Simulation summary

Formula, Space group, Case, Theory, Remark, Result
Ca3Ni2Sn4, "C2/m, monoclinic", "(010) face, 4.6-Å-thick slab", HSE06 hybrid DFT, -, density of states within about 0.2 eV of the Fermi level 0.525 states/eV per atom
Ag3Cu7, "P4mm, tetragonal", "(110) face, 5.8-Å-thick slab", r2SCAN meta-GGA, doubtful, density of states within about 0.2 eV of the Fermi level 0.268 states/eV per atom
TiAu3Zn2, "P4/mmm, tetragonal", "(110) face, 8.6-Å-thick slab", WC, -, density of states within about 0.2 eV of the Fermi level 0.540 states/eV per atom; largest spin moment on one atom 1.234 μB
RuPtNiAl3, P4mm, "(110) surface, 6.4 Å film", GGA-PBEsol, doubtful, density of states within about 0.2 eV of the Fermi level 0.337 states/eV per atom
HfSnS2Te2, "P2/m, monoclinic", -, LDA+SOC, -, density of states within about 0.2 eV of the Fermi level 0.232 states/eV per atom
Mn3Fe2Co, Cmm2, "(010) surface, 5.9 Å film", r2SCAN meta-GGA, -, density of states within about 0.2 eV of the Fermi level 0.723 states/eV per atom; spin polarisation near the Fermi level -56.98 %; largest spin moment on one atom 4.065 μB
WReSSe3, "Pmn21, orthorhombic", "atomically thin sheet, 1L", r2SCAN+rVV10+SOC, "doubtful: the cells may differ in a second way, such as a distortion that only some of them made, so their differences needn't come from the stated change", density of states within about 0.2 eV of the Fermi level 0.449 states/eV per atom
BaPd2GaSb, "P4/nmm, tetragonal", "(100) face, 9.3-Å-thick slab", v2-sregTM, -, density of states within about 0.2 eV of the Fermi level 0.611 states/eV per atom
Y2Al, Pnma, "(001) surface, 18.7 Å film", mBEEF, -, density of states within about 0.2 eV of the Fermi level 0.890 states/eV per atom
TiCoGe, "P63mc, hexagonal", "(10-10) face, 6.9-Å-thick slab", GGA-PBEsol, -, density of states within about 0.2 eV of the Fermi level 1.237 states/eV per atom
Ti3FeRh2, "P4/mmm, tetragonal", "(101) face, 5.6-Å-thick slab", HISS, doubtful, density of states within about 0.2 eV of the Fermi level 0.350 states/eV per atom
YbRu2Si2, "I4/mmm, tetragonal", -, DFT-LDA, -, density of states within about 0.2 eV of the Fermi level 0.370 states/eV per atom